First-principles data

PET-OMAD-S (machine-learned potential) predicts that HfSi4Ti2Zr (space group Pmmm) has an average volume per atom of 16 Å3/atom.

PBEsol predicts that As2GaN4Sb5 (space group P31m) (at the lattice parameters of In5GaN4As2) (remark: without LO-TO splitting) has an ω_max(Γ) of 750 1/cm.

PBE+SOC gives As3Ga3PSb (space group Pm) (remark: doubtful: it includes the strain energy of another functional's geometry) an E_form of -0.1 eV/atom.

PBE predicts that Al5AuS8 (space group F-43m) has a harmonic mean of the directional hole effective masses of 0.946 m0, a G_VRH of 33.86 GPa, an E_VRH of 89.93 GPa, a second-order elastic constant C11 of 112.9 GPa and a second-order elastic constant C12 of 74.32 GPa.